Computed values

ordered In₁.₅Ga₀.₅O₃ (space group Ia3̄), interstitial Ga (Gaᵢ) / a hydrogen-like model (on r2SCAN's band mass) (remark: a hydrogen-like estimate) / donor ionisation energy (EC − ED) 0.02 eV / trap depth of the deepest defect level, relative to the nearest band edge 0.21 eV